compound, symmetry, theory, mixing enthalpy with respect to P-31m AlSiO₃ and P-31m AlSiS₃ [meV atom⁻¹]
Al₂Si₂S₅O, "Cm, no. 8", LAK, 78.77